Computed values

Bi4AsTe4I in C2/m, +2% biaxial strain in the (100) plane by PET-OMat-S+D3(BJ) (machine-learned potential) → strain energy per atom 3.657 meV/atom, average in-plane stress (tensile positive) 0.897 GPa
Bi2Se3, 2D sheet, +3% biaxial strain in its plane by PET-MAD-S 1.6 (machine-learned potential) → strain energy per atom 11.75 meV/atom, average in-plane stress σ_2D (+ tensile, − compressive) 1.962 N/m
MgCd2ZnO4 in Pm, +3% uniaxial strain along [001], other dimensions held by MACE-MPA-0 (machine-learned potential) → strain energy per atom 6.504 meV/atom, uniaxial stress σ (positive in tension) 4.790 GPa
Al3P2As in P3m1, -3.6% uniaxial strain along [0001] by GFN1-xTB (tight binding) → strain energy per atom 10.19 meV/atom, uniaxial stress σ (positive in tension) -4.202 GPa
Fe3TeO6 in No. 146, +1.5% uniaxial strain along [0001] by SevenNet-0 (machine-learned potential) → strain energy per atom 0.815 meV/atom, uniaxial stress σ (positive in tension) 1.507 GPa
Cu2O in No. 224, +1.5% biaxial strain in the (001) plane by DFT-PBEsol → strain energy per atom 0.722 meV/atom, average in-plane stress (tensile positive) 0.650 GPa
pyrite-type CdSe2 in No. 205, +2% biaxial strain in the (001) plane by PET-OMat-S (machine-learned potential) → strain energy per atom 3.384 meV/atom, average in-plane stress (tensile positive) 0.987 GPa
Ti2SiGeO8 in No. 71, +0.5% biaxial strain in the (001) plane by rigid-ion Morse (force field) → strain energy per atom 0.928 meV/atom, average in-plane stress (tensile positive) 3.063 GPa
FeCo in No. 38, -2.4% biaxial strain in the (100) plane by EAM (force field) → strain energy per atom 16.03 meV/atom, average in-plane stress (tensile positive) -9.982 GPa
Ga2InN3 in No. 36, -1.5% uniaxial strain along [100], other dimensions held by GFN1-xTB (tight binding) → strain energy per atom 1.563 meV/atom, uniaxial stress σ (positive in tension) -2.389 GPa
Sb2SSeI2, 2D sheet, -3% biaxial strain in its plane by PET-MAD-S 1.6+D3(BJ) (machine-learned potential) → strain energy per atom 5.540 meV/atom, average in-plane stress σ_2D (+ tensile, − compressive) -1.038 N/m
ordered PbS0.2Te0.8 in No. 139, +2% biaxial strain in the (001) plane, other dimensions held by MACE-MPA-0 (machine-learned potential) → strain energy per atom 8.048 meV/atom, average in-plane stress (tensile positive) 1.799 GPa
GaAlBi2 in P-4m2, +2% uniaxial strain along [001], other dimensions held by PET-OMat-S+D3(BJ) (machine-learned potential) → strain energy per atom 2.515 meV/atom, uniaxial stress σ (positive in tension) 1.197 GPa
Si2GeSn in P-4m2, -0.5% biaxial strain in the (110) plane by DFT (r2SCAN) → strain energy per atom 0.560 meV/atom, average in-plane stress (tensile positive) -0.686 GPa
Ga2AsBi in No. 115, -1.5% biaxial strain in the (110) plane by DFT (r2SCAN) → strain energy per atom 3.455 meV/atom, average in-plane stress (tensile positive) -1.412 GPa
Mo2W2S7Se in No. 6, -2% uniaxial strain along [010] by PET-OMAD-S+D3(BJ) (machine-learned potential) → strain energy per atom 5.035 meV/atom, uniaxial stress σ (positive in tension) -4.826 GPa
ilmenite CdSnO3 in R-3, +3% biaxial strain in the (10-10) plane, other dimensions held by DFT-PBEsol → strain energy per atom 20.12 meV/atom, average in-plane stress (tensile positive) 8.025 GPa
TaBiTe4 in No. 31, -1.6% biaxial strain in the (001) plane by CHGNet 0.3.0+D3(BJ) (machine-learned potential) → strain energy per atom 0.824 meV/atom, average in-plane stress (tensile positive) -0.306 GPa
ordered Hf0.75Zr0.25O2 in No. 111, +2% uniaxial strain along [001], other dimensions held by PET-MAD-S 1.6 (machine-learned potential) → strain energy per atom 4.287 meV/atom, uniaxial stress σ (positive in tension) 5.814 GPa
Pt3ZrSe8 in No. 10, +1.6% biaxial strain in the (001) plane by vdW-DF (remark: doubtful: it relaxed to a cell whose proportions differ from the given one's by over 8%) → strain energy per atom 4.763 meV/atom, average in-plane stress (tensile positive) 1.776 GPa
Ge2STe in Cm, -1.5% uniaxial strain along [010] by DFT-PBEsol → strain energy per atom 1.390 meV/atom, uniaxial stress σ (positive in tension) -1.252 GPa
Zn2Hg3Se2Te3 in No. 160, -2.4% uniaxial strain along [11-20] by Stillinger-Weber (force field) → strain energy per atom 2.216 meV/atom, uniaxial stress σ (positive in tension) -0.963 GPa
CsPbBr2I in Amm2, +3% uniaxial strain along [100], other dimensions held by PET-OMAD-S+D3(BJ) (machine-learned potential) → strain energy per atom 4.656 meV/atom, uniaxial stress σ (positive in tension) 1.161 GPa
NiPtCo6 in No. 187, -1% uniaxial strain along [11-20] by EAM (force field) → strain energy per atom 0.586 meV/atom, uniaxial stress σ (positive in tension) -1.706 GPa
Pd4Y3 in No. 148, +4.5% uniaxial strain along [0001] by MEAM (force field) → strain energy per atom 19.08 meV/atom, uniaxial stress σ (positive in tension) 6.394 GPa
Cs2Zn3ZrF12 in R-3m, +1.2% biaxial strain in the (0001) plane by DFT-PBE → strain energy per atom 1.424 meV/atom, average in-plane stress (tensile positive) 1.052 GPa
SiO2 in No. 56, +1% biaxial strain in the (100) plane by PET-OMAD-S+D3(BJ) (machine-learned potential) → strain energy per atom 1.596 meV/atom, average in-plane stress (tensile positive) 1.892 GPa
ordered CdS0.2Se0.8 in No. 160, +1% biaxial strain in the (001) plane by Stillinger-Weber (force field) → strain energy per atom 1.955 meV/atom, average in-plane stress (tensile positive) 1.144 GPa
In2SiGeO7 in No. 8, -0.8% uniaxial strain along [001] by MACE-MPA-0 (machine-learned potential) → strain energy per atom 0.324 meV/atom, uniaxial stress σ (positive in tension) -0.992 GPa
GaIn2P2As in No. 44, +0.75% biaxial strain in the (001) plane by WC → strain energy per atom 0.686 meV/atom, average in-plane stress (tensile positive) 0.698 GPa
wurtzite InN in P63mc, +2.4% biaxial strain in the (0001) plane, other dimensions held by PET-OMat-S (machine-learned potential) → strain energy per atom 15.46 meV/atom, average in-plane stress (tensile positive) 6.194 GPa
ZnSiN2 in No. 156, +0.5% uniaxial strain along [0001] by DFT-PBEsol → strain energy per atom 0.273 meV/atom, uniaxial stress σ (positive in tension) 1.806 GPa